Calculated properties

## Ag2Al (P21/m), (010) surface, 6.0 Å film
LDA results
density of states within about 0.2 eV of the Fermi energy: 0.324 states/eV per atom

## MgRhCuSn (#216)
LDA results
density of states within about 0.2 eV of the Fermi energy: 0.413 states/eV per atom
mean Fermi speed: 7.883 10⁵ m/s

## VRu, thin (110)-oriented layer, approx. thickness 13 Å, Pt instead of the outermost Ru
HISS results
density of states within about 0.2 eV of the Fermi energy: 0.508 states/eV per atom

## Ca3Mg2In3 (Immm), (010) surface, 4.9 Å film
r2SCAN+D3(BJ)-ATM results
remark: doubtful
density of states within about 0.2 eV of the Fermi energy: 0.347 states/eV per atom

## Hf₃Si (#221)
LDA results
density of states within about 0.2 eV of the Fermi energy: 0.928 states/eV per atom
mean Fermi speed: 3.669 10⁵ m/s

## Pd₄Cu₃Ga₂ (#164), (101̄0) surface plane, 3.6 Å thick film
PBEsol results
remark: doubtful
density of states within about 0.2 eV of the Fermi energy: 0.282 states/eV per atom

## BaPdSiGe₂ (#107), (1 0 0) surface plane, 4.5 Å thick film
HSE06 results
density of states within about 0.2 eV of the Fermi energy: 0.453 states/eV per atom

## AgCu₅ (#123), (1 1 0) surface plane, 7.5 Å thick film
HSE06 results
remark: doubtful
density of states within about 0.2 eV of the Fermi energy: 0.254 states/eV per atom